Q: What does rev-vdW-DF2 on r2SCAN+rVV10 geometries give for the reaction La-O + CH3OH → La-OCH3 + H-O of one molecule with one La-O bond in La2Si2O7 (amorphous) (one representative site: d(La–O) = 2.64 Å, attacked La neighbors 8 O, leaving O neighbors 1 Si + 3 La, ∠La–O–X = 94°, 98°, 113° from this bond) (remark: the same calculation in r2SCAN+rVV10 missed its lab check on reaction energies; a learned potential made the glass; other bonds change too; the search is unsure in glasses with a metal)?
A: The energy of reaction from the separated gas molecule and glass, negative when energetically favored is 1.55 eV.

Q: What does HSE06-D3(BJ)//r2SCAN+rVV10 give for the reaction Al(C2H5)* + F* + C2H6(g) → Al(C2H5)2* + HF(g) at a top Al atom (originally bonded to 5 F) on α-AlF3(11-20) (1.39 nm² cell) (remark: not checked against measurements; a state may be metastable)?
A: The energy of reaction for ligand uptake is 3.31 eV.

Q: What does r2SCAN+rVV10 give for the etch step (*Ge)2(*GeH)Ge• + Cl2(g) → (*Ge)2(*GeH)GeCl + Cl(g) (the dangling bond taking Cl from Cl2) on Ge(100)-(2×1), with one H on each dimer atom (1.28 nm² cell) (remark: not checked against measurements; other bonds change too)?
A: The desorption energy of the gas-phase product is 1.64 eV.

Task: estimate the r2SCAN result for the v_Mo defect in tetragonal Mo1 Si2 (I4/mmm) (remark: not checked against measurements; a lower path may exist; uses lower magnetic states in which it wasn't relaxed; an unusually large prefactor, for which the harmonic approximation is untested).
Answer: effective attempt frequency from the Vineyard formula, c direction 9100 THz